First-principles data

According to optB88-vdW, a (100) slab of LaZnRhGe2 [#119] (4.2 Å thick layer) (remark: doubtful) has a mean density of states in a window of roughly ±0.2 eV centred on EF of 0.641 states/eV per atom.
According to LDA, the (110) surface of Ta4Rh [I4/m] (10.1 Å film) has a mean density of states in a window of roughly ±0.2 eV centred on EF of 1.320 states/eV per atom.
According to r²SCAN+D3(BJ), a 2D form of zirconium ditelluride [#186] (3 monolayers) has a mean density of states in a window of roughly ±0.2 eV centred on EF of 0.249 states/eV per atom.
At the HSE06 level, a (110) slab of Hf3Cu [#123] (11.0 Å thick layer) shows a mean density of states in a window of roughly ±0.2 eV centred on EF of 0.896 states/eV per atom.
At the r²SCAN+SOC level, a (100) slab of TiBi2 [#70] (4.3 Å thick layer) (remark: doubtful) shows a mean density of states in a window of roughly ±0.2 eV centred on EF of 0.730 states/eV per atom.
At the LDA level, a (100) slab of TaCo5 [#65] (3.6 Å thick layer) shows a mean density of states in a window of roughly ±0.2 eV centred on EF of 1.828 states/eV per atom and a highest spin moment of any atom of 1.574 μB.
At the LDA level, a 2D form of Zr2NbSe6 [#12] (2 monolayers) shows a mean density of states in a window of roughly ±0.2 eV centred on EF of 0.391 states/eV per atom.
According to HISS, a (110) slab of tetragonal germanium phosphide (12.5 Å thick layer) has a mean density of states in a window of roughly ±0.2 eV centred on EF of 0.329 states/eV per atom.
At the HSE06 level, the (001) surface of Sn3AsTe2 [C2/m] (19.7 Å film) shows a mean density of states in a window of roughly ±0.2 eV centred on EF of 0.346 states/eV per atom.
At the PBEsol level, a (11-20) slab of SmTlTe2 [#166] (4.5 Å thick layer) shows a mean density of states in a window of roughly ±0.2 eV centred on EF of 2.624 states/eV per atom, a spin polarization near the Fermi level of 76.60 % and a highest spin moment of any atom of 5.348 μB.
According to r²SCAN, a thin film exposing the (11-20) face of ScAuIn (roughly 9 Å in thickness, outermost In sites occupied by Mg) (remark: doubtful) has a mean density of states in a window of roughly ±0.2 eV centred on EF of 0.808 states/eV per atom.
According to PBEsol, the (010) surface of YScFe2CGe2 [Cm] (9.6 Å film) has a mean density of states in a window of roughly ±0.2 eV centred on EF of 0.748 states/eV per atom, a spin polarization near the Fermi level of -7.01 % and a highest spin moment of any atom of 0.962 μB.
At the HSE12s level, the (11-20) surface of Hf2ZrN2 [R3m] (6.4 Å film) shows a mean density of states in a window of roughly ±0.2 eV centred on EF of 0.642 states/eV per atom.
At the r²SCAN level, a (100) slab of Y2Sb [#129] (8.8 Å thick layer) shows a mean density of states in a window of roughly ±0.2 eV centred on EF of 1.104 states/eV per atom.
According to WC, a (100) slab of TaRh2Zn [#139] (10.2 Å thick layer) has a mean density of states in a window of roughly ±0.2 eV centred on EF of 0.727 states/eV per atom.
According to v2-sregTM, a (110) slab of TiVC [#122] (9.7 Å thick layer) (remark: doubtful: the cells may be in different spin or electronic states, so their differences needn't come from the stated change) has a mean density of states in a window of roughly ±0.2 eV centred on EF of 0.895 states/eV per atom.